First-principles data

r2SCAN predicts that Al at the Σ13 (431)[-111] symmetric tilt grain boundary in bcc Mo (substituting for Mo 2.9 Å from the boundary plane, one solute atom per 1.01 nm²) (remark: this method missed its lab check) has a dopant or impurity segregation energy, bulk Mo substitutional site as zero (negative if trapped) of 0.01 eV. RPBE predicts that Mn substituting for Ru at the coincidence interface of RuAl(110) with Ti-terminated TiN(111) (areal solute density 1/1.64 nm⁻², commensurate 13:21 surface cells, θ = 11.3°, ε(TiN) = 1.7%, -1.2%) (remark: the same calculation in r2SCAN missed its lab check; an idealized interface, with no sites tried inside the TiN; the conductor would break within itself first) has a Rice-Wang ΔW_sep per solute, solute retained on the cleaved RuAl surface (< 0 embrittling) of -0.46 eV.